DFT results

At the rev-vdW-DF2 level, an atomic Cl adlayer on Si-terminated hexagonal MoSi2(10-11) (1.07 nm² cell) (remark: the surface itself rearranges) shows a work function (5.6 per nm²) of 5.46 eV, a mean Bader charge per adsorbate (5.6 per nm²) of -0.69 e, a work function (7.5 per nm²) of 5.46 eV, a mean Bader charge per adsorbate (7.5 per nm²) of -0.68 e, a work function (9.4 per nm²) of 5.36 eV and a mean Bader charge per adsorbate (9.4 per nm²) of -0.69 e.
At the r2SCAN-D4//ωB97X-D3(BJ) level, the product complex of the gas-phase abstraction Ru(dmpd)2 + OH → Ru(CH3C(CH2)CHC(CH2)CH2)(dmpd) + H2O (doublet; dmpd: 2,4-dimethylpentadienyl) (remark: not checked against measurements) shows an enthalpy at 298 K relative to the separated reactants of -127.3 kJ/mol.